DFT results

Compound & System & Method & Remark & Isotropic ⁷³Ge hyperfine coupling a [MHz] & Axial ⁷³Ge hyperfine coupling b (A∥ = a + 2b) [MHz] \\
\hline
α-quartz GeO2 & (F_O + F_O) complex, charge +1, spin 1/2, about C1 symmetry, nucleus: Ge with 3 O at 1.73 to 2.08 Å, part of the defect and with the most spin & r2SCAN on HSE06 geometries & this charge is never the stable one; the isotropic part lacks core polarization & -967 & -16.6 \\
Ge & (N_Ge + O_i) complex, at the measured lattice, charge 0, spin 1/2, about C1 symmetry, nucleus: Ge with 4 Ge at 2.45 Å, 4.03 Å from the atom with the most spin, the lower in isotropic coupling's size of 2 such & r2SCAN on HSE06 geometries & rough, as it's sensitive to the k-mesh; the isotropic part lacks core polarization & -11.8 & -2.18 \\